First-principles data

[PBEsol] Zn diffusion along the Σ11 symmetric tilt grain boundary of fcc Cu with boundary plane (113) and tilt axis [1-10] (remark: the same calculation in r2SCAN missed its lab check): E_m of the Zn–vacancy complex on Cu sites, ∥ [1-10] = 0.38 eV, E_m of the Zn–vacancy complex on Cu sites, ∥ [33-2] = 0.87 eV, zinc interstitial or interstitialcy migration barrier in the [1-10] direction = 0.64 eV, zinc interstitial or interstitialcy migration barrier in the [33-2] direction = 0.65 eV
[PBEsol] diffusion of Zn along the Cu(111)–α-Al₂O₃(0001) coincidence boundary, Al₂O₃ being Al-terminated, domain-matched at 13:4 surface unit cells, 13.9° twist, Al₂O₃ carrying strains of -4.2% and -4.2% (remark: the same calculation in r2SCAN missed its lab check; an idealized interface; metastable, as the host can rebuild around the defect; the cell's two interfaces act on each other across the thin layer): E_m of the Zn–vacancy complex on Cu sites, ∥ [-101] = 1.51 eV, E_m of the Zn–vacancy complex on Cu sites, ∥ [1-21] = 1.51 eV, zinc interstitial or interstitialcy migration barrier in the [-101] direction = 0.94 eV, zinc interstitial or interstitialcy migration barrier in the [1-21] direction = 0.94 eV